Crystal & Space group & Method & Result \\
\hline
Y$_{4}$Co$_{4}$In & C2/m & r²SCAN & maximum local spin magnetic moment μ$_{spin}$ within a sphere 1.40 μB \\
ZnFeGe$_{2}$O$_{6}$ & P2$_{1}$/c & r²SCAN+U & maximum local spin magnetic moment μ$_{spin}$ within a sphere 3.45 μB; energy of the most stable non-altermagnetic spin configuration with respect to the most stable altermagnetic one -5.9 meV per magnetic atom \\
orthorhombic dimanganese boride & - & r²SCAN & maximum local spin magnetic moment μ$_{spin}$ within a sphere 2.55 μB \\
CuAsF$_{5}$ & C2/c & r²SCAN+U+rVV10 & maximum local spin magnetic moment μ$_{spin}$ within a sphere 0.79 μB; average spin splitting in the highest 1 eV of occupied states 0.037 eV; mean spin-splitting energy over the first 1 eV of the unoccupied bands 0.006 eV; energy of the most stable non-altermagnetic spin configuration with respect to the most stable altermagnetic one 0.0 meV per magnetic atom \\
SnVO2 & C2/m & r²SCAN+U & maximum local spin magnetic moment μ$_{spin}$ within a sphere 1.54 μB \\
CsCo$_{2}$Cl$_{7}$ & P2$_{1}$/m & r²SCAN+U+rVV10 & maximum local spin magnetic moment μ$_{spin}$ within a sphere 2.92 μB; energy of the most stable non-altermagnetic spin configuration with respect to the most stable altermagnetic one -16 meV per magnetic atom \\
Sr3CoRuO6 & C2/c & r²SCAN+U & maximum local spin magnetic moment μ$_{spin}$ within a sphere 2.60 μB; energy of the most stable non-altermagnetic spin configuration with respect to the most stable altermagnetic one -11 meV per magnetic atom \\
BaCoWO$_{6}$ & C2 & r²SCAN+U & maximum local spin magnetic moment μ$_{spin}$ within a sphere 1.00 μB \\
CaIrF$_{6}$·2H$_{2}$O & P2$_{1}$/c & r²SCAN & maximum local spin magnetic moment μ$_{spin}$ within a sphere 0.50 μB; energy of the most stable non-altermagnetic spin configuration with respect to the most stable altermagnetic one -0.3 meV per magnetic atom \\
NaPdPtO$_{4}$ & Imma & r²SCAN & maximum local spin magnetic moment μ$_{spin}$ within a sphere 0.53 μB; energy of the most stable non-altermagnetic spin configuration with respect to the most stable altermagnetic one -13 meV per magnetic atom \\
CeCuSn & P6$_{3}$mc & r²SCAN & maximum local spin magnetic moment μ$_{spin}$ within a sphere 1.01 μB; energy of the most stable non-altermagnetic spin configuration with respect to the most stable altermagnetic one -41 meV per magnetic atom \\
Ca$_{2}$OsIO$_{6}$ & C2/m & r²SCAN & maximum local spin magnetic moment μ$_{spin}$ within a sphere 0.35 μB \\
K$_{3}$La$_{2}$NpS$_{6}$ & C2/m & r²SCAN+rVV10 & maximum local spin magnetic moment μ$_{spin}$ within a sphere 3.67 μB \\
GdZnInSe$_{3}$ & Cmcm & r²SCAN+rVV10 & maximum local spin magnetic moment μ$_{spin}$ within a sphere 6.98 μB; energy of the most stable non-altermagnetic spin configuration with respect to the most stable altermagnetic one -1.0 meV per magnetic atom \\
Zr$_{5}$Co$_{2}$Cu & I4/mcm & r²SCAN & maximum local spin magnetic moment μ$_{spin}$ within a sphere 0.76 μB; energy of the most stable non-altermagnetic spin configuration with respect to the most stable altermagnetic one -3.8 meV per magnetic atom \\
Tl3La2PuTe6 & C2/m & r²SCAN+rVV10 & maximum local spin magnetic moment μ$_{spin}$ within a sphere 4.99 μB \\
La$_{6}$MnGe$_{2}$S$_{14}$ & P3 & r²SCAN & maximum local spin magnetic moment μ$_{spin}$ within a sphere 4.33 μB \\
Sc$_{2}$MnAlC & P4/mmm & r²SCAN & maximum local spin magnetic moment μ$_{spin}$ within a sphere 2.95 μB \\
ZrCoCuIn & F-43m & r²SCAN & maximum local spin magnetic moment μ$_{spin}$ within a sphere 1.61 μB \\
TiFeRhGe & F-43m & r²SCAN & maximum local spin magnetic moment μ$_{spin}$ within a sphere 1.98 μB \\
Ti3VRh2 & P4/mmm & r²SCAN & maximum local spin magnetic moment μ$_{spin}$ within a sphere 1.30 μB \\
Na$_{2}$CeCoF$_{8}$ & P2/m & r²SCAN+U & maximum local spin magnetic moment μ$_{spin}$ within a sphere 2.62 μB \\
Tl$_{3}$TcF$_{7}$ & Cm & r²SCAN+rVV10 & maximum local spin magnetic moment μ$_{spin}$ within a sphere 1.71 μB \\
V$_{2}$CoPt & P4/mmm & r²SCAN & maximum local spin magnetic moment μ$_{spin}$ within a sphere 1.13 μB \\